According to PBEsol, ordered Ba₀.₅Sr₀.₅ZrO₃ (space group #38) (+2% biaxial strain parallel to (001)) has a conduction-band effective mass of 0.50 m0.
According to LDA, anti-Ruddlesden–Popper Ba₄As₂O (space group #139) (+2.4% biaxial strain parallel to (100)) has a hole conductivity effective mass (directional harmonic mean) of 0.278 m0.
At the HSE06 level, Li₈GeO₆ (space group #148) (-0.8% biaxial strain parallel to (0001)) shows a calculated minimum direct band gap of 6.119 eV.
According to PW91, LiFeS₂ (space group #12) (+3% biaxial strain parallel to (001)) has a calculated VBM–CBM gap of 0.0 eV.
According to PBEsol, ordered Hf₀.₅Zr₀.₅N (space group #123) has a N(E) within ~0.2 eV of EF of 0.299 states/eV per atom and a ⟨vF⟩ of 10.51 10⁵ m/s.
At the HSE06 level, 15R-ZnS (space group #160) shows a calculated minimum direct band gap of 3.260 eV. In experiments on ZnS (sphalerite, F-43m), the band gap is 3.54 eV (298 K).
At the PBE level, ordered In₀.₅Ga₀.₅As₀.₂₅P₀.₇₅ (space group #44) (under 0.5 GPa) shows a N(E) within ~0.2 eV of EF of 0.364 states/eV per atom.
At the LDA level, ordered TaW₀.₅Mo₀.₅Se₄ (space group #25) (+2.4% biaxial strain parallel to (010)) (remark: doubtful) shows a N(E) within ~0.4 eV of EF of 0.464 states/eV per atom.
According to PBEsol, HfSn₃O₈ (space group #10) (+2.4% biaxial strain parallel to (001)) has a calculated minimum direct band gap of 1.370 eV.
At the LDA level, GeZn2O3 (space group P63mc) shows a calculated VBM–CBM gap of 0.8 eV.
According to PET-OMat-S (machine-learned potential), 33R-SiC (+1.5% [11-20] uniaxial strain) has a total energy per atom referenced to zero strain of 3.273 meV atom⁻¹ and a uniaxial stress (+ tensile, − compressive) of 6.554 GPa.
At the PBE+U level, K2Tb2Mn2O7 (space group P-3m1) shows a heat of formation of -2.2 eV atom⁻¹.
According to PBE, ZrCoGa₄ (space group #63) has a net magnetic moment μ of 0.0 μB per atom.
According to PBE, ordered Zr₀.₅Ti₀.₅Si (space group #11) (-0.5% biaxial strain parallel to (100)) has a volume per atom of 16 Å3/atom.
At the SevenNet-l3i5+D3(BJ) (machine-learned potential) level, ordered SrHf₀.₅Zr₀.₅O₃ (space group #123) shows a volume per atom of 14 Å3/atom.
According to PBEsol, B1 NaBr has a calculated VBM–CBM gap of 4.1 eV. Experimentally, NaBr (Fm-3m) has a band gap of 7.5 eV (NaCl structure).